First-principles data

With DFT-r2SCAN, we obtain for an In atom (bonded to 5 O; 3.72 Å from the defect) at an O vacancy holding one H (charge -1; as H on metal; the missing O was bonded to 1 Ga and 3 Zn; nearest metals Zn at 1.8 Å, Zn at 1.9 Å, Zn at 2.0 Å, Ga at 3.0 Å and In at 3.3 Å) in InGaZnO$_{4}$ in the amorphous state (remark: not checked against measurements; a learned potential made the glass; it may ionize in a larger cell; metals trap two of the electrons, and in HSE06 such forms are almost never as stable as charge +1; without the cell's charged background, about 0.2 eV higher per unit of positive charge; with the core hole its sign may differ) an In 1s XPS binding energy shift (initial-state approximation) referenced to the mean of all In sites in the defect-free film of 0.29 eV and an initial-state In 1s core-level binding energy shift relative to the same atom in the defect-free structure of -0.02 eV.
With PBEsol on HSE06 geometries, we obtain for O-site C paired with O-site N in monoclinic HfO$_{2}$ (charge +2, spin 1/2, on the O site with 3 Hf at a mean 2.08 Å and the O site with 3 Hf at a mean 2.08 Å, about C1 symmetry, nucleus: Hf with 6 O at 2.03 to 2.21 Å and 1 N at 2.37 Å, 3.5 Å from the atom with the most spin) (remark: hardly checked against measurements for such a metal; the orbital term is left out, and may be large; the isotropic part lacks core polarization) an A$_{iso}$(¹⁷⁷Hf) of 5.53 MHz and a ¹⁷⁷Hf anisotropic hyperfine parameter b (A∥ = a + 2b) of 1.59 MHz.
With detailed balance with unit sticking on rev-vdW-DF2, we obtain for CH$_{3}$F adsorbed on the Si-terminated (112) surface of tetragonal MoSi$_{2}$ (remark: this method missed its lab check on binding energies) a log10 of the thermal desorption rate constant k$_{des}$ in s⁻¹ at 200 °C of 12.2, a log10 of the thermal desorption rate constant k$_{des}$ in s⁻¹ at 300 °C of 12.4 and a log10 of the thermal desorption rate constant k$_{des}$ in s⁻¹ at 400 °C of 12.5.
Calculations on N$_{2}$H$_{4}$ on Ru(0001) with r2SCAN+rVV10//rev-vdW-DF2 (remark: the same calculation in rev-vdW-DF2 missed its lab check on binding energies) yield an adsorption Gibbs free energy ΔG$_{ads}$(T, p) at T = 200 °C and p = 10 Pa, harmonic approximation of -0.63 eV, an adsorption Gibbs free energy ΔG$_{ads}$(T, p) at T = 300 °C and p = 10 Pa, harmonic approximation of -0.37 eV and an adsorption Gibbs free energy ΔG$_{ads}$(T, p) at T = 400 °C and p = 10 Pa, harmonic approximation of -0.12 eV.